Computed values

crystal & functional & remark & nearest-neighbour Co–S distance in charge state +1 [Å] & Bader charge of Co for the defect in charge state +1 [e] & nearest-neighbour O–Mo distance in charge state +1 [Å] & Bader charge of O for the defect in charge state +1 [e] & net spin polarization N_↑ − N_↓ in the 0 charge state [μB] & nearest-neighbour Co–O distance in charge state 0 [Å] \\
\hline
Co on Mo's site beside O on S's site in free-standing monolayer 2H-MoS₂ & HSE06 & such sites, shapes and spins missed their lab check & 2.18 & 0.59 & 1.94 & -1.01 & 3 & 2.14 \\